First-principles data

Task: estimate the LDA+U result for vanadium trifluoride oxide (VOF₃) in P4₁, #76 (remark: doubtful: it includes the strain energy of another functional's geometry).
Answer: total-energy difference E − E_Pnc2 -95.38 meV per atom